First-principles data

| compound | space group | method | net magnetic moment μ [μ_B/atom] |
|---|---|---|---|
| BaZn2P2 | P-3m1 | DFT-r2SCAN | 0.00 |
| BeB2S4 | I-4 | DFT-r2SCAN | 0.00 |
| BaSrZn2O4 | Amm2 | DFT-r2SCAN | 0.00 |
| CsNi2P2 | I4/mmm | DFT-r2SCAN | 0.00 |
| Mg2Zr6N7H | Fm-3m | DFT-r2SCAN | 0.00 |
| Ba3MgCd5As6 | I-4m2 | HSE06+D3 | 0.00 |
| Ca13Zr2Ir2 | I4/mmm | DFT-r2SCAN | 0.07 |
| CdInTeI | R3m | r2SCAN+rVV10 | 0.00 |
| BaCu3O4 | Cmmm | r2SCAN+U | 0.00 |
| Hg2InPb | P4/mmm | DFT-r2SCAN | 0.00 |
| FePtSb2Te2 | P2_1 | DFT-r2SCAN | 0.00 |
| Li2Y6N7 | R-3m | DFT-PBEsol | 0.00 |